At the HSE06 level, the (010) surface of CdZnS2 in Cm (7.9 Å film) shows an E_vac − E_CBM of 3.7 eV.
According to PBEsol, In4Ga2B2As7N in P1 (close pair) (remark: doubtful: the reference from which the result counts may be unsound) has an E(pair) − E(isolated defects) of -0.091 eV.
At the vdW-DF-C09 level, the Al_Si defect in Li4Pt3Si in No. 155 (on 1 of 4 sublattice sites) shows a near-Fermi-level density of states (DOS, window half-width ≈ 0.4 eV) of 0.254 states/eV per atom.
According to HSE06, the (010) surface of Ga2Al2PSb3 in Cm (8.4 Å film) has a valence band maximum below the vacuum level of 5.3 eV.
At the r²SCAN+SOC level, HfRhAs(010) in No. 62 (thickness t = 7.8 Å) shows a work function Φ of 4.3 eV.
According to HSE06, ZrTiTaGe2 in No. 65 has a polycrystalline shear wave velocity of 3.358 km/s and an elastic Debye temperature θ_D of 430.3 K.
According to PBEsol, Fe4Rh5Zn in P4/mmm has a polycrystalline shear wave velocity of 3.016 km/s and an elastic Debye temperature θ_D of 426.9 K.
According to r²SCAN0, the Ti_Ca defect in orthorhombic CaZrO3 in No. 62 (on 1 of 8 sublattice sites) has a theoretical largest eigenvalue gap in the neighborhood of the Fermi level of 3.348 eV, a theoretical gap between the highest occupied and lowest unoccupied levels of 3.108 eV, a total magnetic moment per cell of 2 Bohr magnetons and a largest local magnetic moment (spin contribution) of 1.491 Bohr magnetons.
According to PBEsol, the Co_Cr defect (next to 8 Al and 6 Cr) in CrAl in No. 62 (on 1 of 16 sublattice sites) (remark: doubtful) has an a of 8.466 Å, a unit cell dimension b of 4.141 Å, a c of 5.792 Å, a mean dopant-site bond length (CN = 14) of 2.711 Å and a relative change in mean atomic volume of 0.638 %.
At the PBEsol level, tetragonal CsO2(001) (thickness t = 14.3 Å) shows a work function Φ of 4.1 eV.
At the HISS level, the Pb_In defect (site 1 of 2) in CdIn2S2Se2 in No. 5 (on 1 of 10 sublattice sites) shows a theoretical gap between the highest occupied and lowest unoccupied levels of 0.814 eV, a total magnetic moment per cell of 1 Bohr magnetons and a largest local magnetic moment (spin contribution) of 0.191 Bohr magnetons.
According to r2SCAN, MgMnZn6(010) in No. 38 (thickness t = 8.3 Å) (remark: doubtful) has a work function Φ of 3.9 eV.
According to HSE06, ordered In0.5Ga0.5P in No. 160 has a theoretical largest eigenvalue gap in the neighborhood of the Fermi level of 1.531 eV and a theoretical gap between the highest occupied and lowest unoccupied levels of 1.531 eV. In experiments on In0.5Ga0.5P (alloy, F-43m), the band gap is 1.92 eV (298 K, totally disordered alloy, near 1:1 Ga:In).
At the TM level, Cs2LaBiSe4 in No. 10 shows an atomic volume of 35 Å3/atom.
According to PET-MAD-S 1.6 (machine-learned potential), SrHfP2 in No. 160 (remark: without LO-TO splitting) has a maximum zone-center phonon frequency (no LO-TO splitting) of 342 cm-1.
According to HSE06, HfIn2(001) in No. 141 (thickness t = 13.4 Å) has a work function Φ of 3.9 eV.
According to rVV10, a 2D sheet of ordered PdSe0.5S1.5 in No. 7 (N = 2 layers) has a cleavage energy of 0.5 J m⁻².
At the r2SCAN level, ScO2(010) in No. 12 (thickness t = 8.4 Å) shows an E_vac − E_CBM of 1.6 eV.
According to PBEsol, the In_Sn defect in Ca5Sn2Sb in No. 69 (on 1 of 8 sublattice sites) has a substitution energy E_sub of 0.9 eV.
At the r2SCAN level, GaSb(001) in No. 136 (thickness t = 6.5 Å) shows an average distance from each atom to its closest neighbor of 2.647 Å, an extent of the slab's atomic coordinates along the surface normal of 4.811 Å and a minimum interatomic distance of 2.641 Å.
According to PBEsol, the Mg_Ir defect in A15 Ti3Ir (Mg doping level: 12.5%) has a near-Fermi-level density of states (DOS, window half-width ≈ 0.4 eV) of 1.332 states/eV per atom.
According to BEEF-vdW, the As_Co defect in A15 V3Co (on 1 of 8 sublattice sites) (remark: doubtful: the average over energy may be far from the value at the Fermi level itself, and can even change the other way) has a near-Fermi-level density of states (DOS, window half-width ≈ 0.4 eV) of 1.119 states/eV per atom.
According to WC, the v_Pd^0 defect in BaCa3Pd in No. 107 (25-atom cell, chemical potentials of the pure elements) has an energy of formation of 1.6 eV.
At the rVV10 level, the (010) surface of UCoGe in Pnma (6.5 Å film) shows a net magnetization of 0.4 μB per atom.